First-principles data

| Crystal | Symmetry | System | Method | Result |
|---|---|---|---|---|
| wolframite-type TaGaO4 | - | +2% equibiaxial strain in (001) | r2SCAN | computed direct band gap 4.231 eV |
| Zn2Cd4MgTe7 | Imm2, no. 44 | - | MACE-MPA-0 (machine-learned potential) | enthalpy of formation -0.54 eV/atom |
| Sn2ZrS4Te2 | P-3m1 | at 4 GPa | HSEsol | computed band-gap energy 0.00 eV |
| Ba2YAuO6 | P4/mmm | P4/mmm order with 67% unlike pairs | r2SCAN | energy difference ΔE with respect to the Fm-3m ordered configuration 89.92 meV atom⁻¹ |
| Mg2Ni10As3P | C2 | +1.5% biaxial strain in the (010) plane | CHGNet 0.3.0 (machine-learned potential) | strain energy 1.986 meV atom⁻¹; direction-averaged in-plane stress σip (positive for tension) 1.635 GPa |
| Zn3BaSi | P4/nmm, no. 129 | - | r2SCAN | density 5.642 g/cm3; mean distance to the closest neighbouring atom 2.711 Å; lattice constant a 6.062 Å; cell parameter along the c axis 5.791 Å; mean first-shell distance at the Zn site 2.547 Å |
| ZnRu5Hf4 | P4/mmm, no. 123 | P = 10 GPa | PBEsol | N(E) within ~0.2 eV of EF 0.344 states/eV per atom |
| Nb3TaGa4O16 | C2, no. 5 | ε_[001] = -1.2%, uniaxial | GW (G0W0@r2SCAN) | computed direct band gap 5.036 eV |
| Ni4Zr3Ge2Si2 | Immm, no. 71 | - | r2SCAN | N(E) within ~0.4 eV of EF 0.377 states/eV per atom |
| TlHF2 | R-3m, no. 166 | - | SevenNet-0 (machine-learned potential) | volume 20.0 A^3/atom |
| Sc4SbTe4 | I4/m, no. 87 | - | r2SCAN | enthalpy of formation -1.31 eV/atom |
| BaYNaTe3 | Cmcm | - | PBEsol | computed direct band gap 1.040 eV |